| formula | symmetry | functional | remark | magnetization M [μB per atom] |
|---|---|---|---|---|
| tetragonal Sr2VO4 | #139 | r2SCANh | - | 0.00 |
| Mg2BPN4 | Pmn21 | HSE06 | - | 0.00 |
| monoclinic Ca2CuSb2O8 | #12 | r2SCAN+U | the magnetic order is undecided | 0.08 |
| Zr2InC MAX phase | - | r2SCAN | - | 0.00 |
| orthorhombic SiS2 | - | HSE06+D3 | - | 0.00 |
| tetragonal Zr8N5 | #115 | r2SCAN | - | 0.00 |
| rhombohedral Sm6OsO12 | #148 | r2SCAN | 4f moments left out; the magnetic order is undecided | 0.11 |
| monoclinic LaPtCuSn2 | #11 | r2SCAN | - | 0.00 |
| monoclinic Ta2S3 | #11 | r2SCAN+rVV10 | - | 0.00 |
| kesterite Cu2ZnGeS4 | #82 | HSE06 | - | 0.00 |
| LTO La2CuO4 | - | r2SCAN+U | - | 0.00 |
| rhombohedral Rb3CuSe2 | #167 | r2SCAN+rVV10 | - | 0.00 |
| Zn2SiSe4 | I-42m | HSE06 | - | 0.00 |
| TiO2-B | - | r2SCAN | - | 0.00 |
| tetragonal BaPd2InSn | #129 | r2SCAN | - | 0.00 |
| NdBiO2Cl2 | P4/nmm | r2SCAN | 4f moments left out | 0.00 |
| Ti3PtN | Cmcm | r2SCAN | - | 0.00 |
| trigonal BaRuTeO6 | #149 | r2SCAN | the magnetic order is undecided | 0.00 |
| CaV3O8 | P21/m | r2SCAN+U | the magnetic order is undecided | 0.08 |
| trigonal ThCu2P2 | #164 | HSE06 | - | 0.00 |
| monoclinic Zr4Co2In5 | #10 | r2SCAN+rVV10 | - | 0.00 |
| orthorhombic HfAs2 | #62 | vdW-DF-cx | - | 0.00 |
| trigonal BiAlTeO6 | #149 | HSE06 | - | 0.00 |
| cubic AcPt3 | #221 | r2SCAN | - | 0.00 |
| monoclinic Sc5Co2 | #15 | r2SCAN | - | 0.00 |
| tetragonal CuHg2AlS4 | #121 | r2SCAN | - | 0.00 |
| orthorhombic BaGaF5 | #19 | r2SCAN+rVV10 | - | 0.00 |
| CuAu-ordered Ga2AsP | - | HSE06 | - | 0.00 |
| monoclinic MgCd2Te3 | #9 | HSE06 | - | 0.00 |
| monoclinic Rb3BP2 | #15 | r2SCAN | - | 0.00 |
| Dy4MgS7 | C2/m | r2SCAN+rVV10 | 4f moments left out | 0.00 |
| thiospinel CuTi2S4 | #227 | r2SCAN | - | 0.11 |